Simulation summary

## molybdenum disilicide (I4/mmm), free-standing [100] nanowire (d = 0.8 nm), 12 atoms/cell, cell formula Mo$_4$Si$_8$, 300 K, I ∥ wire axis
RPBE on rescaled r2SCAN geometries results
remark: not checked against measurements
ballistic-limit conductance (chemical potential shift Δμ = -0.2 eV): 4.17 G₀
ballistic-limit conductance (chemical potential shift Δμ = -0.1 eV): 3.77 G₀
ballistic-limit conductance (chemical potential shift Δμ = +0.1 eV): 3.15 G₀
ballistic-limit conductance (chemical potential shift Δμ = +0.2 eV): 4.08 G₀